[r²SCAN+U] V4FeCuO12 (C2, no. 5): distance to the next valence band of its spin = 0.00 eV
[r²SCAN] IrTiCaO6 (P-31c, no. 163): distance to the next valence band of its spin = 0.00 eV
[r²SCAN + spin-orbit coupling] Te2SO7 (Pmn21, no. 31): valence spin splitting = 0.00 meV, conduction spin splitting = 1 meV
[r²SCAN] In4Au15Ag (P4/mmm, no. 123): unscreened plasma energy of free electrons = 7.55 eV, least unscreened plasma energy over polarisations = 7.04 eV, plasmonic quality −ε1/ε2 at 633 nm = 1.7, sunlight absorbed by an opaque piece = 21 %, daylight through a 10 nm film = 39 %, width of hyperbolic range = 0.00 eV
[r²SCAN] Y2AsS (R-3m): width of hyperbolic range = 0.00 eV, mean interband ε2 from 800 to 2500 nm = 1.1
[r²SCAN] Ca13In14 (C2/m): volume = 29.1 Å³ per atom
[r²SCAN+rVV10 shifted to the HSE06 gap] NpBa2Na3S6 (C2/m, no. 12): refractive index at long wavelengths = 2.23, electronic permittivity = 4.96, refractive index at 589 nm = 2.46, birefringence at long wavelengths = 0.076, birefringence at 589 nm = 0.131, onset of direct absorption at 1 per μm = 2.23 eV
[r²SCAN] YKB12 (Fm-3m, no. 225): mean interband ε2 from 800 to 2500 nm = 0.05